Compound; Space group; Case; Theory; d(N–O) at the defect [Å]; Total spin moment m_spin [μB]
monoclinic HfO2; P21/c; N on O's site next to Sc on Hf's site, charge +1, at a 3-fold site of O, C1 symmetry; r2SCAN meta-GGA; 1.403; 1